r²SCAN+D3(BJ) gives a neutral Bi-on-Cd antisite (BiCd) (next to 6 S) in BiCdClS2 in #12 (30-atom host supercell) (remark: doubtful) a net magnetic moment of the simulation cell (spin only) of 1 μB.

AM05 predicts that substitutional Sn on the Al site (SnAl) (site 1 of 2) in CaAl2O4 (calcium aluminum oxide) in #11 (1 out of 8) has a net magnetic moment of the simulation cell (spin only) of 0.968 μB and a maximum local spin moment of 0.278 μB.

BEEF-vdW gives substitutional Te on the Cl site (TeCl) (site 3 of 6) in FeCl3 (iron chloride) in #1 (1 out of 24) a net magnetic moment of the simulation cell (spin only) of 1.001 μB and a maximum local spin moment of 3.674 μB.

TM predicts that a neutral vacant U site (VU) (site 1 of 2) in Ca3UO6 (calcium uranium oxide) in #148 (40-atom host supercell) has a net magnetic moment of the simulation cell (spin only) of 6 μB and a maximum local spin moment of 0.791 μB.

r²SCAN+D3(BJ) gives substitutional Si on the Al site (SiAl) (site 3 of 5) in Al5As2InSb4 in #156 (1 out of 20) (remark: doubtful: the moment doesn't fit the electron count, so bands are partly filled on this k-mesh) a net magnetic moment of the simulation cell (spin only) of 0.745 μB and a maximum local spin moment of 0.138 μB.

DFT (r2SCAN) predicts that a neutral vacant H site (VH) in AlHRbSb in #160 (32-atom host supercell) has a net magnetic moment of the simulation cell (spin only) of 1 μB and a maximum local spin moment of 0.213 μB.

DFT (r2SCAN) gives substitutional As on the Se site (AsSe) (site 2 of 2) in RbKLi2Se2 (rubidium potassium lithium selenide) in #99 (1 out of 8) a net magnetic moment of the simulation cell (spin only) of 1 μB and a maximum local spin moment of 0.446 μB.

DFT (PBEsol) gives a neutral Cd vacancy (site 2 of 2) in Mg2CdZnO4 in Pm (32-atom cell) a net magnetic moment of the simulation cell (spin only) of 1.966 μB and a maximum local spin moment of 0.408 μB.

DFT (PBEsol) gives a neutral vacant F site (VF) in FO3ScSr2 in #129 (28-atom host supercell) a net magnetic moment of the simulation cell (spin only) of 1 μB and a maximum local spin moment of 0.033 μB.

BEEF-vdW predicts that Sc substituting for Pt in L12 FePt3 in Pm-3m (1 in 24) (remark: not the ground state; doubtful) has a net magnetic moment of the simulation cell (spin only) of 32.44 μB.

DFT (LDA) gives a neutral Ca vacancy (site 1 of 3) in Ca5CoO6 in C2/m (36-atom cell) a net magnetic moment of the simulation cell (spin only) of 11 μB and a maximum local spin moment of 2.798 μB.

HSE12s gives a neutral vacant Se site (VSe) (next to 2 Sn and 1 Ti) in a sheet of S3SeSnTi (36-atom host supercell) a net magnetic moment of the simulation cell (spin only) of 2 μB and a maximum local spin moment of 0.749 μB.

DFT (PBEsol) gives substitutional Co on the Al site (CoAl) (site 1 of 3) in Cu3GaAl2Se6 (copper gallium aluminum selenide) in #5 (1 out of 8) a net magnetic moment of the simulation cell (spin only) of 2 μB and a maximum local spin moment of 1.708 μB.

TM gives substitutional Ta on the Zr site (TaZr) in GeSSe3Zr in #36 (1 out of 6) (remark: doubtful: the moment doesn't fit the electron count, so bands are partly filled on this k-mesh) a net magnetic moment of the simulation cell (spin only) of 0.545 μB and a maximum local spin moment of 0.255 μB.

r²SCAN+D3(BJ) gives a neutral vacant Se site (VSe) (next to 2 Al and 1 P) in AlPSe3 in #12 (30-atom host supercell) (remark: doubtful: the moment doesn't fit the electron count, so bands are partly filled on this k-mesh) a net magnetic moment of the simulation cell (spin only) of 1 μB and a maximum local spin moment of 0.404 μB.

MS0 gives substitutional Mg on the Hf site (MgHf) in SrHfO3 (strontium hafnium oxide) in #62 (1 out of 8) a net magnetic moment of the simulation cell (spin only) of 2 μB and a maximum local spin moment of 0.404 μB.

DFT (PBEsol) predicts that substitutional Cd on the Ag site (CdAg) in Ba3UAgS6 (barium uranium silver sulfide) in #167 (1 out of 4) has a net magnetic moment of the simulation cell (spin only) of 5 μB and a maximum local spin moment of 1.307 μB.

DFT (r2SCAN) gives substitutional Ti on the Gd site (TiGd) in fergusonite GdNbO4 (1 out of 4) a net magnetic moment of the simulation cell (spin only) of 22 μB and a maximum local spin moment of 6.749 μB.

DFT (r2SCAN) gives substitutional N on the O site (NO) (site 2 of 3) in Ge2MnO7Sr2 melilite (1 out of 28) a net magnetic moment of the simulation cell (spin only) of 19 μB and a maximum local spin moment of 4.168 μB.

PBEsol+U predicts that substitutional Se on the N site (SeN) in CuN2P in #122 (1 out of 20) has a net magnetic moment of the simulation cell (spin only) of 0.996 μB and a maximum local spin moment of 0.176 μB.

hybrid DFT (HSE06) predicts that Nb substituting for Mo in MoInF6 in R-3 (1 in 4) (remark: doubtful: two programs disagree under PBEsol) has a net magnetic moment of the simulation cell (spin only) of 11 μB.

DFT (r2SCAN) gives a neutral vacant S site (VS) in Be2Hg2STe3 in #25 (32-atom host supercell) a net magnetic moment of the simulation cell (spin only) of 0.000 μB and a maximum local spin moment of 0.000 μB.

hybrid DFT (HSE06) gives substitutional S on the N site (SN) (next to 2 Fe) in Ca2FeN2 (calcium iron nitride) in #12 (1 out of 12) (remark: not the ground state; doubtful: the cells may be in different spin or electronic states, so their differences needn't come from the stated change) a net magnetic moment of the simulation cell (spin only) of 17 μB and a maximum local spin moment of 3.042 μB.

r²SCAN+rVV10 predicts that In7FeSe8 in Pm (middle pair) has a net magnetic moment of the simulation cell (spin only) of 8 μB and a maximum local spin moment of 3.463 μB.

DFT (PBEsol) gives Ga substituting for Pb in CsPbBr3 in R-3c (1 in 6) (remark: doubtful: the moment doesn't fit the electron count, so bands are partly filled on this k-mesh) a net magnetic moment of the simulation cell (spin only) of 0.556 μB and a maximum local spin moment of 0.161 μB.

DFT (PBEsol) gives a neutral H interstitial in AgCo2GaF8 in Cmmm (24-atom cell) (remark: not the ground state) a net magnetic moment of the simulation cell (spin only) of 11 μB and a maximum local spin moment of 2.438 μB.

r²SCAN+rVV10 predicts that a neutral Se-on-Tl antisite (SeTl) in TlCuSe (thallium copper selenide) in #129 (24-atom host supercell) (remark: doubtful) has a net magnetic moment of the simulation cell (spin only) of 0.442 μB and a maximum local spin moment of 0.039 μB.

DFT (PBEsol) gives Cu substituting for Ti in tetragonal PbTiO3 in P4mm (1 in 8) (remark: doubtful: the moment doesn't fit the electron count, so bands are partly filled on this k-mesh) a net magnetic moment of the simulation cell (spin only) of 2.852 μB and a maximum local spin moment of 0.893 μB.

DFT (LDA) gives a neutral In vacancy (site 5 of 7) in In7N2PAs4 in Imm2 (28-atom cell) (remark: doubtful) a net magnetic moment of the simulation cell (spin only) of 0.362 μB and a maximum local spin moment of 0.069 μB.

DFT (r2SCAN) predicts that a neutral Mo interstitial (Mo_i) in MoI3 (molybdenum iodide) in #59 (32-atom host supercell) has a net magnetic moment of the simulation cell (spin only) of 0.000 μB and a maximum local spin moment of 2.291 μB.

DFT (r2SCAN) predicts that substitutional Ru on the Fe site (RuFe) in Fe-Ir compound FeIr7 in #139 (1 out of 4) (remark: doubtful) has a net magnetic moment of the simulation cell (spin only) of 4.234 μB.

DFT (r2SCAN) predicts that a neutral W vacancy (site 2 of 3) in WSe2 in P-6m2 (36-atom cell) (remark: doubtful: the moment doesn't fit the electron count, so bands are partly filled on this k-mesh) has a net magnetic moment of the simulation cell (spin only) of 0.615 μB and a maximum local spin moment of 0.085 μB.